Computed values

CuZnF5 in P21/c was studied in r2SCAN, where its magnitude of the Zn quadrupole coupling constant equals 17.0 MHz and its frequency of the uppermost Zn NQR line equals 4.87 MHz.